DFT results

compound & space group & case & theory & remark & result & experiment \\
\hline
Cs2SiAs2 & Ibam, #72 & (010) slab & band alignment in G0W0 (on r²SCAN's bands) & about 0.5 eV less on a face of like energy & G₀W₀ ionisation potential (IP) 2.98 eV; G0W0 electron affinity of the most stable surface 0.72 eV & - \\
BiScTeO6 & P-31c & (11-20) surface, against: Si & band alignment in G0W0 (on r²SCAN's bands) & - & G₀W₀ ionisation potential (IP) 7.79 eV; E_vac − E_CBM (G_0W_0) 3.70 eV; CBO with respect to Si (G₀W₀) 0.91 eV; G0W0 valence band offset (hole barrier from silicon) 1.86 eV; lowest carrier injection barrier from silicon in single-shot GW 0.91 eV & - \\
CaSn4Te5 & I4/mmm & (001) surface, against: InP & band alignment in G0W0 (on r²SCAN's bands) & about 0.5 eV more on a face of like energy & G₀W₀ ionisation potential (IP) 4.50 eV; E_vac − E_CBM (G_0W_0) 3.87 eV; G0W0 valence band offset (hole barrier) from InP -1.49 eV; G0W0 limiting barrier height from InP -1.49 eV & - \\
In7GaP8 & F-43m, #216 & (110) slab & band alignment in G0W0 (on r²SCAN's bands) & - & G₀W₀ ionisation potential (IP) 6.01 eV; E_vac − E_CBM (G_0W_0) 4.55 eV; conduction-band margin for H₂ generation at pH 7 from one-shot GW -0.53 eV; E(O2/H2O) − E_VBM (G0W0, pH 7) 0.76 eV; limiting driving force for water splitting at pH 7 on the most stable surface (G0W0) -0.53 eV & - \\
ZnCN2 & I-42d, #122 & (110) slab & band alignment in G0W0 (on r²SCAN's bands) & - & G₀W₀ ionisation potential (IP) 8.28 eV & - \\
Sc2TeS2 & Immm, #71 & (011) slab & band alignment in G0W0 (on r²SCAN's bands) & - & G₀W₀ ionisation potential (IP) 6.31 eV; G0W0 electron affinity of the most stable surface 4.30 eV & - \\
CdAsO2Cl & P2_1/m, #11 & (10-1) slab & band alignment in G0W0 (on r²SCAN's bands) & about 1.4 eV more on a face of like energy; the crystal distorts in a learned potential & G₀W₀ ionisation potential (IP) 6.85 eV; G0W0 electron affinity of the most stable surface 2.31 eV & - \\
Pr3AsS5Cl2 & Cc, #9 & (010) slab & band alignment in G0W0 (on r²SCAN's bands) & a learned potential puts a cut that couldn't be used 0.07 J/m² lower; 4f levels left out & G₀W₀ ionisation potential (IP) 6.74 eV; E_vac − E_CBM (G_0W_0) 3.13 eV; Ev(rutile TiO2) − Ev at the G0W0 level -1.44 eV; minimum band offset relative to rutile TiO2 (G0W0) -1.44 eV; G0W0 conduction band offset at the most stable surface relative to rutile TiO2 1.65 eV & - \\
Y2O2Se & P-3m1, #164 & (0001) slab & band alignment in G0W0 (on r²SCAN's bands) & - & G₀W₀ ionisation potential (IP) 5.85 eV; E_vac − E_CBM (G_0W_0) 1.92 eV & - \\
La2Sn2O7 & Fd-3m & (211) surface & band alignment in G0W0 (on r²SCAN's bands) & from the mean of two unlike faces; about 0.3 eV more on a face of like energy & G₀W₀ ionisation potential (IP) 7.00 eV; E_vac − E_CBM (G_0W_0) 2.02 eV & - \\
Ba3SiO5 & I4/mcm, #140 & (101) slab & band alignment in G0W0 (on r²SCAN's bands) & about 2.0 eV less on a face of like energy & G₀W₀ ionisation potential (IP) 5.66 eV; G0W0 electron affinity of the most stable surface -0.03 eV & - \\
Pr3NSe3 & Pnma & (100) surface & band alignment in G0W0 (on r²SCAN's bands) & 4f levels left out & G₀W₀ ionisation potential (IP) 5.67 eV; E_vac − E_CBM (G_0W_0) 3.57 eV; energy barrier for hole injection from silicon at the most stable face in one-shot GW -0.26 eV; lowest carrier injection barrier from silicon in single-shot GW -0.26 eV; ΔEc relative to Si (G₀W₀, lowest-energy surface) 1.05 eV & - \\
cristobalite-like GeSe2 & I-42d & (110) surface & band alignment in G0W0 (on r²SCAN's bands) & - & G₀W₀ ionisation potential (IP) 6.94 eV; G0W0 electron affinity of the most stable surface 4.17 eV & - \\
double perovskite Ba2InTaO6 & - & (100) slab & band alignment in G0W0 (on r²SCAN's bands) & from the mean of two faces 2.0 eV apart & G₀W₀ ionisation potential (IP) 6.38 eV; E_vac − E_CBM (G_0W_0) -0.04 eV; conduction-band margin for H₂ generation at pH 7 from one-shot GW 4.07 eV; E(O2/H2O) − E_VBM (G0W0, pH 7) 1.12 eV; limiting driving force for water splitting at pH 7 on the most stable surface (G0W0) 1.12 eV & - \\
ZrSnO4 & Cmmm, #65 & (100) slab & band alignment in G0W0 (on r²SCAN's bands) & - & G₀W₀ ionisation potential (IP) 8.92 eV; G0W0 electron affinity of the most stable surface 4.51 eV & - \\
Hg4BeSe5 & I-4, #82 & (210) slab & band alignment in G0W0 (on r²SCAN's bands) & - & G₀W₀ ionisation potential (IP) 6.23 eV; E_vac − E_CBM (G_0W_0) 5.70 eV & - \\
BiTaO4 & P-1, #2 & (001) slab & band alignment in G0W0 (on r²SCAN's bands) & about 0.5 eV more on a face of like energy & G₀W₀ ionisation potential (IP) 7.13 eV; G0W0 electron affinity of the most stable surface 2.73 eV & - \\
BiNbO4 & Pbcn & (010) surface & band alignment in G0W0 (on r²SCAN's bands) & - & G₀W₀ ionisation potential (IP) 6.77 eV; G0W0 electron affinity of the most stable surface 2.84 eV & - \\
alpha-GeTe & - & (01-15) slab & band alignment in G0W0 (on r²SCAN's bands) & - & G₀W₀ ionisation potential (IP) 5.09 eV; E_vac − E_CBM (G_0W_0) 4.35 eV; Ev(CdTe) − Ev (G0W0, lowest-energy facet) -1.20 eV; G0W0 limiting barrier height from CdTe -1.20 eV; ΔEc relative to CdTe (G0W0, most stable surface) 0.14 eV & GeTe (R3m): electron affinity 4.2 eV (2e+20 carriers per cm³, from Al-Al2O3-GeTe junction, tunnelling) \\
Ga7BN8 & Cm, #8 & (001) slab & band alignment in G0W0 (on r²SCAN's bands) & from the mean of two faces 0.4 eV apart & G₀W₀ ionisation potential (IP) 7.04 eV; E_vac − E_CBM (G_0W_0) 3.31 eV & - \\
Hg2Nb2O7 pyrochlore & - & (110) slab & band alignment in G0W0 (on r²SCAN's bands) & a learned potential puts a cut that couldn't be used 0.56 J/m² lower; the crystal distorts in a learned potential & G₀W₀ ionisation potential (IP) 6.11 eV; E_vac − E_CBM (G_0W_0) 4.22 eV; conduction-band margin for H₂ generation at pH 7 from one-shot GW -0.19 eV; E(O2/H2O) − E_VBM (G0W0, pH 7) 0.86 eV; limiting driving force for water splitting at pH 7 on the most stable surface (G0W0) -0.19 eV & - \\
zinc-blende CdS & - & (110) slab & band alignment in G0W0 (on r²SCAN's bands) & - & G₀W₀ ionisation potential (IP) 7.18 eV & CdS (phase not stated): ionisation energy 6.7 eV (single crystal, (110) face, 1x1 surface) \\
SrY2Si3O10 & P-1, #2 & (100) slab & band alignment in G0W0 (on r²SCAN's bands) & - & G₀W₀ ionisation potential (IP) 9.73 eV; E_vac − E_CBM (G_0W_0) 1.69 eV & - \\
Li2Cd3O4 & R-3m, #166 & (10-17) slab, against: water & G₀W₀@r²SCAN, with the vacuum from r²SCAN & - & G₀W₀ ionisation potential (IP) 5.70 eV; E_vac − E_CBM (G_0W_0) 3.64 eV & - \\
SrCa4O5 & C2/m, #12 & (101) slab, atoms: as cut & band alignment in G0W0 (on r²SCAN's bands) & - & G₀W₀ ionisation potential (IP) 5.89 eV; E_vac − E_CBM (G_0W_0) -0.39 eV & - \\
HgGa2Se2 & R-3m, #166 & (0001) slab & band alignment in G0W0 (on r²SCAN's bands) & - & G₀W₀ ionisation potential (IP) 6.31 eV; E_vac − E_CBM (G_0W_0) 4.21 eV; conduction-band margin for H₂ generation at pH 7 from one-shot GW -0.18 eV; E(O2/H2O) − E_VBM (G0W0, pH 7) 1.05 eV; limiting driving force for water splitting at pH 7 on the most stable surface (G0W0) -0.18 eV & - \\
CdZn4Se4S & Imm2, #44 & (100) slab & band alignment in G0W0 (on r²SCAN's bands) & - & G₀W₀ ionisation potential (IP) 6.93 eV; E_vac − E_CBM (G_0W_0) 4.31 eV & - \\
Mg3MoO6 & R3 & (11-20) surface & band alignment in G0W0 (on r²SCAN's bands) & - & G₀W₀ ionisation potential (IP) 8.82 eV; G0W0 electron affinity of the most stable surface 4.42 eV & - \\
Ca3WO6 & P21/c & (001) surface & band alignment in G0W0 (on r²SCAN's bands) & from the mean of two faces 1.0 eV apart; about 0.8 eV more on a face of like energy & G₀W₀ ionisation potential (IP) 6.97 eV; G0W0 electron affinity of the most stable surface 1.66 eV & - \\
orthorhombic GeS2 & - & (111) slab & band alignment in G0W0 (on r²SCAN's bands) & - & G₀W₀ ionisation potential (IP) 7.69 eV; E_vac − E_CBM (G_0W_0) 3.55 eV; conduction-band margin for H₂ generation at pH 7 from one-shot GW 0.48 eV; E(O2/H2O) − E_VBM (G0W0, pH 7) 2.44 eV; limiting driving force for water splitting at pH 7 on the most stable surface (G0W0) 0.48 eV & - \\
CdZn2Te3 & Cc, #9 & (010) slab & band alignment in G0W0 (on r²SCAN's bands) & - & G₀W₀ ionisation potential (IP) 6.19 eV; G0W0 electron affinity of the most stable surface 3.97 eV & - \\
MgCd2Te3 & Cc & (010) surface & band alignment in G0W0 (on r²SCAN's bands) & - & G₀W₀ ionisation potential (IP) 6.65 eV; E_vac − E_CBM (G_0W_0) 4.21 eV; conduction-band margin for H₂ generation at pH 7 from one-shot GW -0.19 eV; E(O2/H2O) − E_VBM (G0W0, pH 7) 1.39 eV; limiting driving force for water splitting at pH 7 on the most stable surface (G0W0) -0.19 eV & - \\